According to DFT (r2SCAN), a (10-1)-oriented surface of CeMgV2O8 in C2/m has a VBM depth below vacuum of 7.85 eV.

At the DFT (r2SCAN) level, Ni7CoOSe15 in P1 shows an atomic volume of 18.0 Å³ per atom.

According to r²SCAN+rVV10, zinc-blende AlP in F-43m has an atomic volume of 20.4 Å³ per atom.

According to r²SCAN+rVV10, Mg12Zn3TcTe16 in I-43m has a lowest zone-centre optical mode frequency of 38 1/cm.

At the DFT (r2SCAN) level, HfCu2 in P6/mmm shows a magnetic moment per atom of 0.00 μ_B/atom.

According to QSGW with the vertex, GeSi4C5 in P21 has an Eg (QSGW with vertex corrections) of 3.89 eV and a minimum direct band gap from QSGW with vertex corrections of 4.05 eV.

At the an optimally tuned hybrid (PBE-based, with a spin-orbit correction) level, Ag2Hg2SiS5 in C2 shows a theoretical difference between the minimum direct gap and the fundamental gap with the optimally tuned hybrid functional of 0.00 eV.

At the HSE06 with spin-orbit coupling level, Ge9Te2 in P-4m2 shows a HSE06 band gap reduction due to spin-orbit coupling of 0.07 eV.

According to DD-RSH-CAM, BeB2ON2 in Cmc21 has a theoretical band gap of 8.88 eV.

Experimentally, VN (Fm-3m) has a shear modulus of 159 GPa (isotropic average). Experimentally, VN (cubic, Fm-3m) has a Young's modulus of 380 GPa (298 K). At the DFT (LDA) level, WC-type VN in P-6m2 shows a modulus of rigidity of 292 GPa and a Young's modulus of elasticity of 700 GPa.

At the DD-r²SCANH with spin-orbit coupling level, Lu2O2(O2) in C2/m shows a theoretical band gap of 7.05 eV.

According to r²SCAN+rVV10, CuMg2AlTe4 in I-4 has an atomic volume of 30.1 Å³ per atom.

According to r²SCANh, Ag7Cu8InAl16S32 in Cm has a theoretical band gap of 1.70 eV.

According to DFT (r2SCAN), LiGaGeSiN4 in Pc has a theoretical band gap of 3.74 eV.

At the DFT (r2SCAN) level, the (110) surface of Y2MnRh5B2 in P4/mbm shows a specific surface energy of 2.02 J/m².

According to DFT-PBEsol, ScNbSi in Pnma has a density ρ of 5.17 g cm⁻³, a formation energy ΔEcp relative to the most competing phases of 57 meV per atom and a DOS at the Fermi level of 1.14 per eV per atom.